First-principles data

SnSi3O8 (space group Immm) was studied in rigid-ion Morse (force field) (remark: doubtful: the cell and its end members may not have kept one structure), where its excess enthalpy over a mechanical mixture of P42/mnm SiO2 and P42/mnm SnO2 equals 88.09 meV per atom.